Calculated properties

## Sc2Ni3Ir in R-3m, (10-17) surface, no spin
r2SCAN meta-GGA results
work function Φ: 3.76 eV

## CaMgPb (112) in Pnma
r2SCAN meta-GGA results
work function Φ: 3.67 eV

## Ti3AuN (110) in Pm-3m
r2SCAN meta-GGA results
work function Φ: 3.27 eV

## MnP-type PdGe in Pnma, (101) surface
r2SCAN meta-GGA results
work function Φ: 4.83 eV